Computed values

According to r²SCAN, Ca₁₂Al₈Sb₁₅As(012) surface (Pm) has a surface energy σ of 0.58 J/m2.
According to r²SCAN, Ca₂La₃GeAs₂N(011) surface (Cmcm) has a surface energy σ of 0.82 J/m2.
At the r²SCAN level, NbVZn₄Ga₂(112) surface (P4/mmm) shows a surface energy σ of 1.66 J/m2.
According to GGA-PBEsol, Mg₂Rh₃Sb(022̄1) surface (R3̄m) has a surface energy σ of 1.36 J/m2.